Calculated properties

[vdW-DF] Ga₃PdNi₂Mg₃ in P6̄: density of states within about 0.2 eV of the Fermi level = 0.432 states/eV per atom
[vdW-DF2] Fe₃MnY₂Ge₄ in C222: density of states within about 0.2 eV of the Fermi level = 0.865 states/eV per atom, spin polarisation near the Fermi level = -50.88 %, largest spin moment on one atom = 1.942 μB
[DFT (r2SCAN)] Al₂Nb₆C in I4/mmm: density of states within about 0.2 eV of the Fermi level = 0.689 states/eV per atom
[SCAN+rVV10] Te₃As₄ in R3̄m, under biaxial strain of -2.4% in the (0001) plane: density of states within about 0.2 eV of the Fermi level = 0.143 states/eV per atom, energy relative to the unstrained cell = 9.987 meV/atom, mean in-plane stress, positive in tension = -2.495 GPa
[DFT (PBEsol)] Pd2Pt4Ge3 in Amm2, +2% uniaxial strain along [010]: density of states within about 0.2 eV of the Fermi level = 0.223 states/eV per atom, energy relative to the unstrained cell = 1.503 meV/atom, uniaxial stress, positive in tension = 1.545 GPa
[rVV10] tantalum disulphide in Fmm2: density of states within about 0.2 eV of the Fermi level = 0.818 states/eV per atom, mean Fermi velocity = 2.475 10⁵ m/s
[DFT (r2SCAN)] RuTaN in P4/nmm: density of states within about 0.2 eV of the Fermi level = 0.576 states/eV per atom
[HSEsol+SOC] MgZn₃O in Pm3̄m: density of states within about 0.2 eV of the Fermi level = 0.269 states/eV per atom, elastic constant C11 = 73.91 GPa, elastic constant C12 = 87.91 GPa, elastic constant C44 = 32.39 GPa
[WC] SnAu in R3̄m: density of states within about 0.2 eV of the Fermi level = 0.430 states/eV per atom, mean Fermi velocity = 13.41 10⁵ m/s, energy relative to the P4/mmm structure = -99.42 meV/atom
[DFT (r2SCAN)] titanium in R3̄m, under uniaxial strain of +0.8% in the [11̄00] direction: density of states within about 0.2 eV of the Fermi level = 1.093 states/eV per atom, mean Fermi velocity = 2.954 10⁵ m/s, energy relative to the unstrained cell = 0.328 meV/atom, uniaxial stress, positive in tension = 1.019 GPa
[vdW-DF-C09] Ga₆PtCa in P4/mmm, under biaxial strain of -1% in the (001) plane: density of states within about 0.2 eV of the Fermi level = 0.292 states/eV per atom
[DFT (PBEsol)] Ti4CoAl3 in Cm: density of states within about 0.2 eV of the Fermi level = 0.952 states/eV per atom
[hybrid DFT (HSE06)] IrMnP in P6̄2m: density of states within about 0.2 eV of the Fermi level = 0.321 states/eV per atom, spin polarisation near the Fermi level = -7.66 %, largest spin moment on one atom = 4.234 μB
[DFT (PBEsol)] Ge₃Si₆C in R3m, under biaxial strain of +1% in the (0001) plane: density of states within about 0.2 eV of the Fermi level = 0.086 states/eV per atom, energy relative to the unstrained cell = 2.120 meV/atom, mean in-plane stress, positive in tension = 1.888 GPa
[DFT (PBEsol)] InLaCa₂Si in I4mm: density of states within about 0.2 eV of the Fermi level = 1.017 states/eV per atom
[DFT-LDA] Ag4CuNiSn2 in Pm: density of states within about 0.2 eV of the Fermi level = 0.360 states/eV per atom
[GAM] V5Se4 in I4/m, on the lattice of Ta5Se4 (remark: doubtful: this method may have relaxed the cell to another structure than the given one): density of states within about 0.2 eV of the Fermi level = 0.994 states/eV per atom
[hybrid DFT (HSE06)] Sn₂Zn₂SrBa in P3̄m1, under biaxial strain of -2.4% in the (0001) plane: density of states within about 0.2 eV of the Fermi level = 0.183 states/eV per atom
[DFT (r2SCAN)] Ni2AgCu5 in Pmm2, -1% uniaxial strain along [100]: density of states within about 0.2 eV of the Fermi level = 0.480 states/eV per atom, energy relative to the unstrained cell = 0.563 meV/atom, uniaxial stress, positive in tension = -1.493 GPa
[DFT (PBEsol)] Cu₄ScCa₂Ge₃ in P4̄m2: density of states within about 0.2 eV of the Fermi level = 0.414 states/eV per atom
[hybrid DFT (HSE06)] W₃BC₃ in Imm2, at the lattice parameters of V₃BC₃: density of states within about 0.2 eV of the Fermi level = 0.256 states/eV per atom
[DFT (PBEsol)] CCrMo in P3m1: density of states within about 0.2 eV of the Fermi level = 0.678 states/eV per atom
[SCAN+rVV10] β1-Cu3Al in Fm-3m, -0.75% biaxial strain in the (110) plane: density of states within about 0.2 eV of the Fermi level = 0.249 states/eV per atom, mean Fermi velocity = 12.30 10⁵ m/s, energy relative to the unstrained cell = 2.072 meV/atom, mean in-plane stress, positive in tension = -2.253 GPa
[DFT (PBEsol)] Ru₅Ge in Cmmm: density of states within about 0.2 eV of the Fermi level = 1.064 states/eV per atom
[hybrid DFT (HSE06)] niobium(III) nitride in Fm3̄m, at the lattice parameters of HfN (remark: doubtful): density of states within about 0.2 eV of the Fermi level = 0.445 states/eV per atom
[hybrid DFT (HSE06)] AgPdCa in Imma: density of states within about 0.2 eV of the Fermi level = 0.271 states/eV per atom
[MS2] GaPtCr in P3m1: density of states within about 0.2 eV of the Fermi level = 0.485 states/eV per atom, spin polarisation near the Fermi level = 24.52 %, largest spin moment on one atom = 3.585 μB
[r2SCAN+rVV10] RuCrBr₆ in C2/m: density of states within about 0.2 eV of the Fermi level = 0.327 states/eV per atom, spin polarisation near the Fermi level = -52.79 %, largest spin moment on one atom = 3.348 μB
[OFR2] Al5N3PAs in Imm2, +1% biaxial strain in the (010) plane, other dimensions held: density of states within about 0.2 eV of the Fermi level = 0.034 states/eV per atom
[DFT (r2SCAN)] Hf3TiPt6 in Amm2, +0.5% biaxial strain in the (001) plane: density of states within about 0.2 eV of the Fermi level = 0.471 states/eV per atom, energy relative to the unstrained cell = 0.910 meV/atom, mean in-plane stress, positive in tension = 1.774 GPa
[DFT-LDA] RhMo₃V₄ in P4/mmm: density of states within about 0.2 eV of the Fermi level = 0.910 states/eV per atom
[SG4] FeWV₆ in Amm2, under biaxial strain of +1% in the (001) plane: density of states within about 0.2 eV of the Fermi level = 1.066 states/eV per atom